First-principles data

Mo_Si at the (114)[1-10] symmetric tilt grain boundary in C11b WSi2, substituted for the most compressed Si atom, one solute atom per 0.82 nm² of grain boundary; r2SCAN (remark: not checked against measurements); E_seg vs. substitutional solute in bulk WSi2 (E_seg < 0: segregation favored): -1.65 eV
B replacing Si at the coincidence heterointerface of the tetragonal polymorph of WSi2, (110) face, and the N-terminated (111) face of TiN, solute occupying an Si site 1.5 Å from the interface plane, one per 0.71 nm², surface cells matched 4:9, rotated by 0.2°, TiN strained 1.2% and 0.4%; r2SCAN (remark: not checked against measurements; an idealized interface, with no sites tried inside the TiN); E_seg vs. substitutional solute in bulk WSi2 (E_seg < 0: segregation favored): 0.07 eV